Simulation summary

r²SCAN+rVV10 run on tetragonal TiAlN2(001) [rock salt (100)]/orthorhombic Mo2C(101) junction finished: work of separation = 3.80 J/m², shortest distance across = 2.11 Å, contact potential = -2.65 eV
HSE06 + SOC run on Al0.5Ga0.5Sb/InAs0.875Sb0.125 heterojunction, strained to Al0.3125Ga0.6875Sb (001) finished: electron barrier from the first layer into the second = -1.275 eV, hole barrier from the first layer into the second = 0.220 eV, calculated first layer's gap = 1.188 eV, calculated second layer's gap = 0.133 eV
r²SCAN run on TaSi2/InGaAs2(110) finished: interface energy = 1.65 J/m²
r²SCAN+rVV10 run on bilayer MoMnTeO6 finished: work of separation = 0.537 J/m², shear stiffness = 44.0 GPa/nm, gap between the layers' outermost nuclei = 1.249 Å